First-principles data

r2SCAN run on La3Ge5 (P-62c) finished: imaginary part of the interband dielectric function at 0.5 eV = 42, imaginary part of the interband dielectric function at 0.75 eV = 29, imaginary part of the interband dielectric function at 1 eV = 20, imaginary part of the interband dielectric function at 1.25 eV = 24, imaginary part of the interband dielectric function at 1.5 eV = 32, imaginary part of the interband dielectric function at 2 eV = 21
r2SCAN+rVV10 run on La3BiS2 (P-3m1) finished: imaginary part of the interband dielectric function at 3 eV = 7.2, imaginary part of the interband dielectric function at 5 eV = 5.8
r2SCAN run on hexagonal MgAu₂Al (P6₃/mmc) finished: imaginary part of the interband dielectric function at 0.5 eV = 39, imaginary part of the interband dielectric function at 0.75 eV = 19, imaginary part of the interband dielectric function at 1 eV = 8.4, imaginary part of the interband dielectric function at 1.25 eV = 8.7, imaginary part of the interband dielectric function at 1.5 eV = 19, imaginary part of the interband dielectric function at 2 eV = 21
r2SCAN run on monoclinic Zr₃Rh₂Si₄ (C2/m) finished: imaginary part of the interband dielectric function at 0.5 eV = 62, imaginary part of the interband dielectric function at 0.75 eV = 44, imaginary part of the interband dielectric function at 1 eV = 31, imaginary part of the interband dielectric function at 1.25 eV = 25, imaginary part of the interband dielectric function at 1.5 eV = 26, imaginary part of the interband dielectric function at 2 eV = 21
r2SCAN run on La4Ag3 (I4/mmm) finished: imaginary part of the interband dielectric function at 0.5 eV = 48, imaginary part of the interband dielectric function at 0.75 eV = 41, imaginary part of the interband dielectric function at 1 eV = 32, imaginary part of the interband dielectric function at 1.25 eV = 32, imaginary part of the interband dielectric function at 1.5 eV = 26, imaginary part of the interband dielectric function at 2 eV = 18
r2SCAN run on orthorhombic Mg₂PdBi₂ (Ibam) finished: imaginary part of the interband dielectric function at 0.5 eV = 54, imaginary part of the interband dielectric function at 0.75 eV = 36, imaginary part of the interband dielectric function at 1 eV = 28, imaginary part of the interband dielectric function at 1.25 eV = 22, imaginary part of the interband dielectric function at 1.5 eV = 16, imaginary part of the interband dielectric function at 2 eV = 5.9
r2SCAN run on orthorhombic CaZn₂Ga (Amm2) finished: imaginary part of the interband dielectric function at 3 eV = 15, imaginary part of the interband dielectric function at 5 eV = 4.2
r2SCAN+rVV10 run on orthorhombic La₅BiSb₄ (Immm) finished: imaginary part of the interband dielectric function at 0.5 eV = 6.2, imaginary part of the interband dielectric function at 0.75 eV = 12, imaginary part of the interband dielectric function at 1 eV = 11, imaginary part of the interband dielectric function at 1.25 eV = 12, imaginary part of the interband dielectric function at 1.5 eV = 11, imaginary part of the interband dielectric function at 2 eV = 9.2
r2SCAN run on hexagonal CePdAl (P6̄2m) finished: imaginary part of the interband dielectric function at 0.5 eV = 71, imaginary part of the interband dielectric function at 0.75 eV = 45, imaginary part of the interband dielectric function at 1 eV = 33, imaginary part of the interband dielectric function at 1.25 eV = 31, imaginary part of the interband dielectric function at 1.5 eV = 27, imaginary part of the interband dielectric function at 2 eV = 19
r2SCAN run on orthorhombic NbNi₂Ir (Cmcm) finished: imaginary part of the interband dielectric function at 0.5 eV = 42, imaginary part of the interband dielectric function at 0.75 eV = 38, imaginary part of the interband dielectric function at 1 eV = 48, imaginary part of the interband dielectric function at 1.25 eV = 52, imaginary part of the interband dielectric function at 1.5 eV = 48, imaginary part of the interband dielectric function at 2 eV = 41
r2SCAN run on tetragonal CaTa₂Ru₃ (P4/mmm) finished: imaginary part of the interband dielectric function at 0.5 eV = 49, imaginary part of the interband dielectric function at 0.75 eV = 39, imaginary part of the interband dielectric function at 1 eV = 37, imaginary part of the interband dielectric function at 1.25 eV = 32, imaginary part of the interband dielectric function at 1.5 eV = 27, imaginary part of the interband dielectric function at 2 eV = 23
r2SCAN run on tetragonal ZrRuSn (P4/nmm) finished: imaginary part of the interband dielectric function at 3 eV = 17, imaginary part of the interband dielectric function at 5 eV = 12
r2SCAN+rVV10 run on Ba3Sc2Bi4 (C2/m) finished: imaginary part of the interband dielectric function at 0.5 eV = 2.3, imaginary part of the interband dielectric function at 0.75 eV = 2.7, imaginary part of the interband dielectric function at 1 eV = 4.3, imaginary part of the interband dielectric function at 1.25 eV = 6.4, imaginary part of the interband dielectric function at 1.5 eV = 7.9, imaginary part of the interband dielectric function at 2 eV = 9.0
r2SCAN run on orthorhombic Sr₂Au₂Al (Fdd2) finished: imaginary part of the interband dielectric function at 3 eV = 4.0, imaginary part of the interband dielectric function at 5 eV = 4.3
r2SCAN run on LaNi2Cu (R3m) finished: imaginary part of the interband dielectric function at 3 eV = 13, imaginary part of the interband dielectric function at 5 eV = 5.4
r2SCAN run on orthorhombic Sr₄Pt₃Cu (Pmm2) finished: imaginary part of the interband dielectric function at 0.5 eV = 13, imaginary part of the interband dielectric function at 0.75 eV = 12, imaginary part of the interband dielectric function at 1 eV = 17, imaginary part of the interband dielectric function at 1.25 eV = 19, imaginary part of the interband dielectric function at 1.5 eV = 15, imaginary part of the interband dielectric function at 2 eV = 12
r2SCAN run on Pr4C2Cl5 (Immm) finished: imaginary part of the interband dielectric function at 3 eV = 11, imaginary part of the interband dielectric function at 5 eV = 1.2
r2SCAN run on orthorhombic SrNi₆Zn₆ (Immm) finished: imaginary part of the interband dielectric function at 3 eV = 13, imaginary part of the interband dielectric function at 5 eV = 4.8
r2SCAN run on monoclinic Hf₃CoIn (P2₁/m) finished: imaginary part of the interband dielectric function at 0.5 eV = 68, imaginary part of the interband dielectric function at 0.75 eV = 47, imaginary part of the interband dielectric function at 1 eV = 34, imaginary part of the interband dielectric function at 1.25 eV = 27, imaginary part of the interband dielectric function at 1.5 eV = 24, imaginary part of the interband dielectric function at 2 eV = 20
r2SCAN run on orthorhombic Ca₂RhIr₄B₄ (Fmmm) finished: imaginary part of the interband dielectric function at 0.5 eV = 24, imaginary part of the interband dielectric function at 0.75 eV = 17, imaginary part of the interband dielectric function at 1 eV = 16, imaginary part of the interband dielectric function at 1.25 eV = 19, imaginary part of the interband dielectric function at 1.5 eV = 22, imaginary part of the interband dielectric function at 2 eV = 16
r2SCAN run on tetragonal TaPt₃Zn₂ (P4/mmm) finished: imaginary part of the interband dielectric function at 0.5 eV = 43, imaginary part of the interband dielectric function at 0.75 eV = 36, imaginary part of the interband dielectric function at 1 eV = 35, imaginary part of the interband dielectric function at 1.25 eV = 29, imaginary part of the interband dielectric function at 1.5 eV = 29, imaginary part of the interband dielectric function at 2 eV = 23
r2SCAN run on orthorhombic La₂Ir₂Al (Immm) finished: imaginary part of the interband dielectric function at 3 eV = 19, imaginary part of the interband dielectric function at 5 eV = 8.5
r2SCAN+rVV10 run on orthorhombic KTlAsSe₃ (Pmmn) finished: imaginary part of the interband dielectric function at 0.5 eV = 0.41, imaginary part of the interband dielectric function at 0.75 eV = 1.7, imaginary part of the interband dielectric function at 1 eV = 1.4, imaginary part of the interband dielectric function at 1.25 eV = 1.3, imaginary part of the interband dielectric function at 1.5 eV = 1.3, imaginary part of the interband dielectric function at 2 eV = 2.2
r2SCAN run on cubic LiMg₂Rh (Fm3̄m) finished: imaginary part of the interband dielectric function at 0.5 eV = 63, imaginary part of the interband dielectric function at 0.75 eV = 39, imaginary part of the interband dielectric function at 1 eV = 22, imaginary part of the interband dielectric function at 1.25 eV = 20, imaginary part of the interband dielectric function at 1.5 eV = 16, imaginary part of the interband dielectric function at 2 eV = 13